DFT results

Within DFT-PBE, ZnAlC (F-43m, #216) is found to have a DOS(EF) of 0.543 states/eV per atom and an average Fermi velocity of 6.974 10⁵ m/s.